DFT results

crystal	space group	system	experimental value	theory	remark	result
K$_4$CuIn$_5$Se$_{10}$	Cc, #9	-	-	r2SCAN+rVV10, at 0 K, by one route	-	spontaneous electric polarisation (P$_s$) 3.8 μC cm⁻²
Ni$_2$MnO$_4$	Cmmm, #65	temperature: 300	-	r2SCAN+U	without scattering by spins	r2SCAN+U Boltzmann-transport lattice thermal conductivity κ$_l$ along the highest-κ direction at 300 K 28.60 W/(m K); average κ$_L$ at 300 K without isotope scattering (r2SCAN+U, phonon BTE) 18.68 W/(m K); a-axis lattice thermal conductivity κ$_{lat}$ at 300 K (r2SCAN+U, phonon BTE) 12.61 W/(m K); r2SCAN+U phonon thermal conductivity in the b direction at 300 K from the Boltzmann transport equation 13.67 W/(m K); κ$_L$ along c at 300 K (r2SCAN+U, phonon BTE) 28.60 W/(m K)
Hf$_3$V$_4$O$_{16}$	P$\bar{1}$, #2	-	-	Boltzmann equation in r2SCAN+U	-	wave-like tunneling fraction of the lattice thermal conductivity at 300 K from the Boltzmann transport equation with r2SCAN+U 27.61 %; ratio of maximum to minimum directional lattice thermal conductivity at 300 K from the Boltzmann transport equation with r2SCAN+U 1.38; lattice thermal conductivity along the least conductive direction at 300 K (BTE, r2SCAN+U) 2.10 W/(m K); mean fractional phonon linewidth ⟨Γ/ω⟩ at T = 300 K from r²SCAN+U 2.7 %; mean phonon thermal conductivity κ$_{ph}$ at 300 K calculated using r2SCAN with a Hubbard U correction 2.48 W/(m K)
VWRu4CuGe	P4/mmm	-	-	DFT-r2SCAN	-	V/N 13.6 Å^3/atom
TaReSi4	P4/mmm	spin-orbit: if heavy	-	the Boltzmann equation for a metal (r2SCAN, scaled by Ziman's formula, with PBEsol's spin-orbit correction)	-	r2SCAN Ziman electron-phonon resistivity at 77 K, SOC-corrected where applicable 2.64 micro-ohm cm
Bi$_3$SbS$_6$	R3, #146	-	-	r2SCAN+rVV10	-	mass density 5.74 g/cm³; energy relative to competing phases 79 meV atom⁻¹; atomization energy per atom 3.23 eV atom⁻¹
Mg$_3$HgCd$_2$Sb$_{12}$	C2, #5	-	-	r2SCAN+rVV10	-	E$_f$ -0.11 eV atom⁻¹
CdZnP$_4$(010) surface	Cc, #9	-	-	DFT-r2SCAN	-	γ$_{surf}$ 0.67 J/m2
Li4Pt	I4/m	-	-	DFT-r2SCAN	-	magnetic moment per atom 0.00 μ_B/atom
Mg2SnGeSb4	I-4	-	-	DFT-HSE06	-	calculated E$_g$ (direct) 0.96 eV; mass density 4.58 g/cm³; energy relative to competing phases 40 meV atom⁻¹
MgZnGe$_2$As$_4$	P222$_1$, #17	wavelength: 630, thickness: 500, diameter: 5, bias: 0, gap: HSE06, bands: semilocal	-	HSE06, with r2SCAN's spin-orbit correction	-	calculated absorber energy bandgap (E$_g$) in the photodiode 1.12 eV
3R-tungsten diselenide	R3m, #160	-	WSe2 (2H): band gap = 1.2 eV (indirect, bulk)	DD-r2SCANH with spin-orbit coupling	-	calculated band gap 1.39 eV
SrGe$_3$Si$_4$	P$\bar{3}$m1, #164	-	-	DFT-r2SCAN	-	energy relative to competing phases 52 meV atom⁻¹; N(E$_F$) 0.01 per eV per atom
Y$_2$ScIrS$_6$	P2$_1$/c, #14	-	-	DFT-r2SCAN	-	E$_f$ -1.81 eV atom⁻¹
AlRe3O12	R3	-	-	r2SCANh	-	E$_f$ -1.89 eV atom⁻¹
ThCu2P2	P-3m1	(10-11) surface	-	r2SCAN+rVV10	-	γ$_{surf}$ 0.92 J/m2
LuHfPt$_2$SnBi	P$\bar{4}$m2, #115	-	-	DFT-HSE06	-	calculated E$_g$ (direct) 0.73 eV
ScHfN$_2$	R$\bar{3}$m, #166	-	-	DFT-r2SCAN	-	magnetic moment per atom 0.00 μ_B/atom
Sc3Ti4Ge2N10	P-3m1	spin-orbit: if heavy	-	DFT-r2SCAN	-	electrical resistivity due to phonon scattering at 300 K in the direction of highest conductivity (r²SCAN plus any spin-orbit coupling correction) 26.16 micro-ohm cm; maximum-to-minimum directional resistivity ratio from r2SCAN with any spin-orbit coupling correction 306.10; r2SCAN Ziman electron-phonon resistivity at 77 K, SOC-corrected where applicable 2.13 micro-ohm cm; phonon-limited TCR at 300 K 0.483 % per K; electron Drude lifetime τ$_D$ at T = 300 K from r2SCAN, with spin–orbit correction if any 9.5 fs; r²SCAN intraband plasma frequency with spin-orbit coupling correction, if any 3.63 eV
hafnium mononitride (HfN)	P6$_3$/mmc, #194	wavelength: 633, thickness: 10	-	DFT-PBEsol	-	minimum principal-axis plasma energy ħω_p,min 3.81 eV; median-to-maximum ratio of the plasma frequencies along the three principal axes 0.72; photon-energy span of the optically clear window above the lowest-lying plasmon mode 0.00 eV; power reflection coefficient at 633 nm 80 %; negative of the ratio of the real to the imaginary part of the permittivity at 633 nm 1.59; perceptual lightness L* 90
LaAlTeO$_6$	P312, #149	temperature: 300	-	Boltzmann equation in r2SCAN	-	orientation-averaged phonon thermal conductivity at 300 K from r²SCAN Boltzmann transport calculations 8.29 W/(m K); κ$_{lat}$ along the lowest-conductivity axis (T = 300 K, r²SCAN) 7.24 W/(m K); ratio of the largest to the smallest principal lattice thermal conductivity at 300 K calculated with r2SCAN 1.2; mean phonon Γ/ω (r2SCAN, 300 K) 1.1 %; fraction of the phonon thermal conductivity carried by interband tunneling at 300 K (r2SCAN BTE) 2.22 %
Ti4C3O	R-3m	-	-	DFT-r2SCAN	-	r2SCAN electron-phonon resistivity at 300 K in the lowest-resistivity direction 30.22 micro-ohm cm; ρ$_{max}$/ρ$_{min}$ over crystal directions in r2SCAN 2.75; resistivity due to phonon scattering at 77 K, calculated with Ziman's formula 2.25 micro-ohm cm; temperature coefficient of the phonon-limited resistivity at 300 K in r2SCAN 0.463 % per K; Drude mean free time of electrons at 300 K from the r2SCAN functional 8.9 fs; r2SCAN plasma frequency 3.78 eV
KZn4As2P	R-3m	-	-	r2SCAN+rVV10	-	V/N 20.7 Å^3/atom
platinum(IV) sulfate (Pt(SO$_4$)$_2$)	P$\bar{3}$, #147	-	-	optB86b-vdW	-	E$_f$ -1.01 eV atom⁻¹